First-principles data

Task: estimate the r2SCAN + T-matrix and Boltzmann transport result for Ru on C's site in 3C-SiC in F-43m (neutral, 1e20 defects/cm³, 300 K, relaxation-time approximation) (remark: this method missed its lab check; may not be converged in the phonon mesh).
Answer: cut-off frequency below which phonon modes account for 50% of the lattice heat conduction 3.7 THz and mean free path below which phonons carry 50% of the heat 360 nm